DFT results

| Formula | Method | Remark | Result |
|---|---|---|---|
| SnS(100) grown on Si(111) | r2SCAN+rVV10 | - | smallest cross-interface atomic separation 2.21 Å |
| Cu(110) grown on La2O2Se(0001) | r2SCAN+rVV10 | this method failed a lab check: work of separation | ideal work of separation 1.44 J m⁻² |
| ErAuSn(110)/PbZrO3(100) heterojunction | r2SCAN+rVV10 with HSE06 band edges | 4f levels left out | valence band offset of ErAuSn with respect to PbZrO3 2.09 eV; conduction band offset of ErAuSn with respect to PbZrO3 -1.42 eV |
| In0.75Al0.25As0.3125P0.125Sb0.5625/HgMgTe (Hg content 31.25%) heterostructure grown on MgSe0.1875Te0.8125(110) | HSE06 + spin-orbit coupling | this method failed a lab check: barrier for electrons | conduction band offset of Hg0.3125Mg0.6875Te with respect to In0.75Al0.25As0.3125P0.125Sb0.5625 0.737 eV |